First-principles data

LAK on r²SCAN geometries predicts that the 28 In atoms in a-InGaZnO (In:Ga:Zn = 2:1:2) (melt-quench model no. 2, without defects) (remark: such values missed their lab check, which had only other elements; a learned potential made the glass) has an average magnitude of the ¹¹⁵In quadrupole coupling constant C_Q over all In atoms of 201 MHz, an average absolute nuclear quadrupole coupling constant (C_Q) of ¹¹⁵In for the 9 sites with 5-fold oxygen coordination of 189 MHz and an average absolute nuclear quadrupole coupling constant (C_Q) of ¹¹⁵In for the 17 sites with 6-fold oxygen coordination of 199 MHz. HSE06 on r²SCAN+rVV10 geometries gives HfO2 (polar orthorhombic, Pca2_1) co-doped with Gd on 6.25% and Si on 3.12% of cation sites, with charge-compensating vacancies on 1.56% of the O sublattice (stress-free cell, one SQS of composition Hf29Gd2SiO63, uniform +P to -P reversal, polar ↔ spacer layers) (remark: includes an atom's hop to another site; the band's highest image may be no saddle; another path to the same state is lower; 4f levels left out) a calculated energy band gap (at the transition state) of 5.9 eV.